DFT results

When the reaction O-H* + Y(MeCp)3 → O-Y(MeCp)2* + MeCpH (Y(MeCp)3 = tris(methylcyclopentadienyl)yttrium) at a full inhibitor layer of butanethiol (bound by BuSH + OH* → C4H9S* + H2O; 3.3 per nm²) on amorphous HfO2 with 6.7 OH per nm² (1.19 nm² cell) is calculated with optB88-vdW//r²SCAN+rVV10 (remark: not checked against measurements; a surface atom is drawn up, over an unknown barrier; one patch of a glass that a learned potential made; the separated products may be too high), the reaction energy (from the separated reactants to the separated products) is -0.09 eV.
When the reaction Ru(CO)3(tmm·H)* + H2 → Ru(CO)2(tmm·H)(H2)* + CO on Si(100)-(2×1), with one H on each dimer atom, carrying the product of Si-H* + Ru(tmm)(CO)3 → Si-Ru(CO)3(tmm·H)* (1.18 nm² of surface per supercell) is calculated with HSE06-D3(BJ)//r²SCAN+rVV10 (remark: not checked against measurements; the precursor's own reaction is doubtful), the reaction energy (from the separated reactants to the separated products) is 0.99 eV.
We ran HSE06-D3(BJ)//r²SCAN+rVV10 on the reaction Mo(NMe2)3* + H2 → MoH(NMe2)2* + HNMe2 on amorphous MoO3 with 4.1 OH per nm² (a model of molybdenum's native oxide), carrying the product of O-H* + Mo(NMe2)4 → O-Mo(NMe2)3* + HNMe2 (1.46 nm² of surface per supercell) (remark: not checked against measurements; one patch of a glass that a learned potential made; the precursor's own reaction is doubtful) and found that its reaction energy (from the separated reactants to the adsorbed products) is -0.31 eV.
We ran r²SCAN+rVV10 on the reaction [C6H6N]* + HfCp2Me2 → Me* + [C6H6N]Hf(C5H5)2Me* (HfCp2Me2 = bis(cyclopentadienyl)dimethylhafnium) at a full inhibitor layer of aniline (bound by aniline → C6H6N* + ½ H2; 1.9 per nm²), less one molecule per cell, on bare ruthenium(0001) (1.57 nm² of surface per supercell) (remark: not checked against measurements) and found that its reaction energy (from the separated reactants to the adsorbed products) is -1.83 eV.
We ran rev-vdW-DF2//r²SCAN+rVV10 on the reaction O-H* + MoCl5 → O-MoCl4* + HCl at a full inhibitor layer of phenylphosphonic acid (bound by PhPO3H2 + OH* → PC6H6O3* + H2O; 3.6 per nm²) on amorphous Al2O3 with 7.2 OH per 100 Å² of surface (1.11 nm² of surface per supercell) (remark: not checked against measurements; one patch of a glass that a learned potential made; other bonds change too; the slab has a lower form) and found that its reaction energy (from the separated reactants to the adsorbed products) is 2.11 eV and its reaction energy (from the separated reactants to the separated products) is 2.14 eV.
We ran r²SCAN+rVV10 on the reaction HfCpCl3 → Hf(C5H5)Cl2* + Cl* (HfCpCl3 = trichloro(cyclopentadienyl)hafnium) at a full inhibitor layer of butanethiol (bound by BuSH → C4H9S* + ½ H2; 6.1 per nm²), less one molecule per cell, on bare W(110) (1.48 nm² cell) (remark: not checked against measurements; the inhibitors move aside, over an unknown barrier; the reference layer relaxed to a lower form) and found that its reaction energy (from the separated reactants to the adsorbed products) is 1.04 eV.
We ran rev-vdW-DF2//r²SCAN+rVV10 on the reaction GaMe3 → GaMe2* + Me* (GaMe3 = trimethylgallium) at a full inhibitor layer of butanethiol (bound by BuSH → C4H9S* + ½ H2; 5.6 per nm²), less one molecule per cell, on bare TiN(100) (1.78 nm² cell) (remark: not checked against measurements; the inhibitors move aside, over an unknown barrier; the reference layer relaxed to a lower form) and found that its reaction energy (from the separated reactants to the adsorbed products) is 0.91 eV.
We ran r²SCAN+rVV10 on the reaction MoO2Cl2 → MoO2Cl* + Cl* at a full inhibitor layer of aniline (bound by aniline + OH* → C6H6N* + H2O; 3.6 per nm²), less one molecule per cell, on wurtzite CoO(0001) with 5.7 bridging OH per nm² (a model of cobalt's native oxide) (1.40 nm² cell) (remark: not checked against measurements; other bonds change too) and found that its reaction energy (from the separated reactants to the adsorbed products) is -3.21 eV.
When the reaction O-[C3H9Si]* + Si(OH)(OtBu)3 → O-Si(OtBu)3* + [C3H9Si]OH (Si(OH)(OtBu)3 = tris(tert-butoxy)(hydroxy)silane) at a full inhibitor layer of (dimethylamino)trimethylsilane (bound by SiMe3(NMe2) + H* → SiC3H9* + C2H7N; 0.7 per nm²) on methylated amorphous SiO2 as a model for SiOCH, with 2.8 Si–CH3 nm⁻² and 1.4 OH nm⁻² (1.45 nm² of surface per supercell) is calculated with HSE06-D3(BJ)//r²SCAN+rVV10 (remark: not checked against measurements; one patch of a glass that a learned potential made; the slab may have a lower form), the reaction energy (from the separated reactants to the adsorbed products) is -0.93 eV and the reaction energy (from the separated reactants to the separated products) is -0.31 eV.
We ran optB88-vdW//r²SCAN+rVV10 on the reaction [C4H9S]* + TiI4 → I* + [C4H9S]TiI3 at a full inhibitor layer of butanethiol (bound by BuSH → C4H9S* + ½ H2; 6.1 per nm²), less one molecule per cell, on bare copper(111) (1.48 nm² of surface per supercell) (remark: not checked against measurements) and found that its reaction energy (from the separated reactants to the adsorbed products) is -0.97 eV.